DFT results

With rev-vdW-DF2, we obtain for the reaction CH2N* → CH2* + N* on Si-terminated Mo5Si3(110) (remark: this method missed its lab check) a reaction barrier measured from the adsorbed reactant of 1.43 eV.
With r2SCAN+rVV10//rev-vdW-DF2, we obtain for Rh(EtCp)(CO) adsorbed on Rh(111) (remark: the same calculation in rev-vdW-DF2 missed its lab check; the slab's lower magnetic state isn't used) a formation energy referenced to solid Rh and gas-phase CH4, H2O and H2 of 7.46 eV.